DFT results

crystal; space group; case; theory; remark; result
aqueous cleavage of the Si-Ge bond of Si(OSiH3)2(GeH3)-GeH3 (a cluster model of SiGe under its native oxide) by HF; -; explicit solvation by 3 further H2O, 1 mol dm⁻³ etchant, by an associative mechanism; LC-ωPBE-D3(BJ)/SMD//B3LYP-D4; "this method missed its lab check; in ωB97M-V/SMD it lies below a neighboring minimum, so is no barrier from that side"; G(TS3, H transfer) − G(isolated reactants) at 25 °C 42.9 kJ mol⁻¹
ZrN; Fm3̄m, #225; self-supporting film (orientation (111), thickness 0.4 nm), conduction along [101̄] at 300 K, 3 layers of atoms, each face ending in zirconium; DFT (r2SCAN); "not checked against measurements; magnetic here, unlike the bulk, perhaps spuriously"; "ballistic conductance per unit width G/W 5.44 G₀/nm; ballistic conductance per unit cross-sectional area 1.06 ×10¹⁵ S/m²; per-area ballistic conductance ratio (G/A)/(G/A)_bulk 0.941; conductivity normalised by its bulk value at the same constant τ 0.501; percentage of ballistic conductance carried by majority-spin electrons 31 %"
gas-phase dissociative ionization e⁻ + C6H5I → Ph + I⁺ + 2 e⁻; -; parent molecule: iodobenzene; CCSD(T)//ωB97X-D3(BJ); -; thermodynamic energy threshold E_thr at 0 K 13.10 eV
GaF3(01-12) at its fivefold site; -; reaction Ga(CH3)* + 2 F* → Ga vacancy + GaF2(CH3)(g) at a top Ga atom (originally bonded to 5 F), 2.01 nm² cell; r2SCAN+rVV10; "not checked against measurements; a state may be metastable"; energy to desorb the etch product 3.73 eV